| compound | symmetry | system | experiment | method | theoretical band gap [eV] |
|---|---|---|---|---|---|
| Sc2TaNbO8 | Cmmm | - | - | DFT (PBE) | 2.26 |
| Fe3Ni | Fm-3m | (110) facet, t_film = 7.9 Å | - | DFT (PBEsol) | 0.00 |
| WMoSi4 | Cmme | (110) surface, 5.9 Å film | - | DFT (PBEsol) | 0.00 |
| La3NbO7 | Cmcm | - | La3NbO7 (phase not stated): band gap 3.9 eV (powder) | PBE0@PBE | 5.49 |